DFT results

| compound | space group | case | functional | remark | result | experiment |
|---|---|---|---|---|---|---|
| CaPbTi2O6 | P4mm | neutral Pb-on-Ca antisite, 40-atom cell, from the pure elements | LDA | - | formation enthalpy 4.4 eV | - |
| LaScNb2O8 (lanthanum scandium niobium oxide) | Cm, no. 8 | - | SevenNet-l3i5 (machine-learned potential) | - | V/N 14 Å³ per atom | - |
| CuAu-ordered AlAs2In | P-4m2, no. 115 | As_i^×, calculated in a cell of 32 atoms | SCAN | - | highest spin moment of any atom 0.167 Bohr magnetons | - |
| stannite-type Cu2GeS4Zn | - | - | r2SCAN | - | calculated widest DOS gap near the Fermi level EF 0.777 eV; calculated E_gap (HOMO-LUMO) 0.777 eV | band gap 2.25 eV (stannite, 300 K, direct) |
| GeMg2O6Sn | R3, no. 146 | Sb_Sn, substitution level 1/4 | PBE | - | cell parameter a 5.205 angstrom; length of lattice vector c 14.02 angstrom; mean dopant–neighbour distance over the 6 closest atoms 2.150 angstrom; relative variation of the volume per atom 0.777 % | - |
| FeOCl | Pmmn | sheet, 3 layers | rVV10 | not the ground state | cleaving energy 0.3 J m⁻² | - |
| InAlO3 (indium aluminum oxide) | R3c, no. 161 | (11-20) face, 5.1 Å thick film | revPBE+D3(BJ) | - | ionisation energy 6.2 eV | - |
| MoSSe3W | P3m1, no. 156 | P_Se (site 3 of 3), (0001)-oriented, in-plane biaxial strain of -2%, 1 of 12 sites doped | PBE+D3(BJ) | - | calculated widest DOS gap near the Fermi level EF 0.538 eV; calculated E_gap (HOMO-LUMO) 0.000 eV | - |
| Al5As5InP | Cm, no. 8 | - | PET-OMat-S (machine-learned potential) | - | polycrystalline shear modulus in the Voigt-Reuss-Hill approximation 37.83 GPa; VRH-averaged elastic modulus E 95.19 GPa; highest Γ-point phonon frequency of the simulation cell 390.6 cm-1; mixing energy relative to In6As5P and Al6As5P in the Cm structure 6.991 meV atom⁻¹; Poisson's ratio (Voigt–Reuss–Hill average) 0.258; Vickers hardness (empirical model) 5.712 GPa | - |
| rock-salt BrRb | Fm-3m, no. 225 | V_Rb^×, calculated in a cell of 32 atoms | PBEsol | doubtful | M_tot per cell 0.983 Bohr magnetons | - |
| TaWO4 | Cmmm | (100) surface, 3.5 Å film | PBE | doubtful | DOS near EF (about ±0.2 eV) 0.625 states/eV per atom | - |
| intermetallic Ru5CuAl6 | Cmmm, no. 65 | V_Ru^× (site 1 of 3), calculated in a cell of 24 atoms | WC | - | DOS near EF (about ±0.4 eV) 0.494 states/eV per atom | - |
| AsIn5PSb3(11-20) surface | R3m, no. 160 | 6.7 Å thick film | PBEsol+D3(BJ) | doubtful: it includes the strain energy of another functional's geometry | specific surface energy 0.7 J m⁻² | - |
| wurtzite ClCu(10-10) surface | P63mc, no. 186 | 9.7 Å thick film | PBE | doubtful: it includes the strain energy of another functional's geometry | specific surface energy -0.2 J m⁻² | - |
| ClNZr | R-3m, no. 166 | isolated sheet, 1L | rev-vdW-DF2 | - | cleaving energy 0.2 J m⁻² | - |
| CdSe (cadmium selenide) | - | (110)-cut slab, ≈13 Å thick, Se → Te substitution at the outermost Se sites | PBE | - | E_vac − E_CBM 4.4 eV | - |
| r-Al2Ti | - | Si_Al (next to 6 Al and 6 Ti), substitution level 1/16 | PBEsol | - | DOS near EF (about ±0.4 eV) 0.451 states/eV per atom | - |
| 4H-Ge | P63/mmc | (0001) surface, 13.3 Å film, hydrogen-capped | LDA | - | ionisation energy 3.9 eV | - |
| Ge2Se3Sn(11-20) surface | P3m1, no. 156 | 8.0 Å thick film | HSE06 | - | E_vac − E_CBM 3.9 eV | - |
| Al3AsP2 | P3m1, no. 156 | - | LDA | - | calculated Eg^dir 2.293 eV | - |
| AlAs (aluminum arsenide) | - | (110) face, 10.1 Å thick film | r2SCAN | - | specific surface energy 0.9 J m⁻² | - |
| S2Se3Sn5(11-20) surface | R-3m, no. 166 | 8.4 Å thick film | PW91 | - | ionisation energy 4.7 eV | - |
| intermetallic NiCu(110) surface | C2/m, no. 12 | 9.5 Å thick film | r2SCAN | - | calculated bandgap 0.0 eV | - |
| zinc-blende GeSi | F-43m, no. 216 | - | HSE06 | - | calculated bandgap 1.2 eV | Si0.5Ge0.5 (alloy, amorphous): optical gap 1.45 eV (film, hydrogenated a-Si,Ge:H, about 50 at.% Ge, glow discharge, Tauc plot) |